Computed values

[PBEsol] Si: the Si(001) surface with 1 Ge, 1 O, 1 Si and 3 H added, structure 38c8ba: E − E_initial = -3.40 eV
[PBEsol] InP: the InP(110) surface with 1 Cl, 1 S and 2 H added, structure 1768a7: E − E_initial = 0.35 eV
[DFT (r2SCAN)] HfO2: monoclinic HfO2 with 2 O added, in charge state −2, structure a914dd: E − E_initial = -0.49 eV
[PBEsol] AlN: AlN with 1 Sc and 2 H added, and 1 Al removed, in charge state +2, structure b974f4: E − E_initial = -0.04 eV
[PBEsol] BN: monolayer hexagonal BN with 1 Al and 4 C added, and 1 B removed, structure 0e6c6d: E − E_initial = 1.09 eV
[PBEsol] GaN: GaN with 3 Be and 2 H added, and 3 Ga removed, in charge state −1, structure 73f7b8: E − E_initial = -0.41 eV
[DFT (r2SCAN)] Ge: germanium with 2 N and 1 Si added, in charge state +2, structure f9b26f: E − E_initial = -1.22 eV
[PBEsol] In2O3: In2O3 with 2 Ga, 1 O and 1 Si added, and 3 In removed, in charge state −1, structure f582bc: E − E_initial = -0.37 eV
[PBEsol] MoSe2: monolayer MoSe2 with 1 F, 2 Mo, 1 O and 2 H added, structure 4c6a62: E − E_initial = 1.88 eV
[PBEsol] MoS2: monolayer MoS2 with 4 O added, structure 834bca: E − E_initial = -0.65 eV
[PBEsol] SiO2: α-quartz with 3 Ge and 1 O added, and 3 Si removed, in charge state −2, structure fd4b5b: E − E_initial = -1.23 eV
[PBEsol] C: diamond with 1 N, 2 Si and 1 H added, and 4 C removed, in charge state −1, structure ef235a: E − E_initial = -0.02 eV
[PBEsol] Al2O3: α-Al2O3 with 3 H added, in charge state +1, structure ff8e1e: E − E_initial = 1.59 eV
[PBEsol] Cu: the Cu(111) surface with 1 O and 1 Si added, structure 1805a2: E − E_initial = -0.27 eV
[PBEsol] SiC: 4H-SiC with 4 C and 1 H added, structure 6c70ca: E − E_initial = -0.33 eV
[PBEsol] TiN: the TiN(001) surface with 2 Cl and 1 H added, and 1 Ti removed, structure 2eeb20: E − E_initial = -0.79 eV
[PBEsol] MgO host cell + 2 B + 1 C + 1 O − 2 Mg (total charge +1, structure ID 209149): E − E_initial = -3.74 eV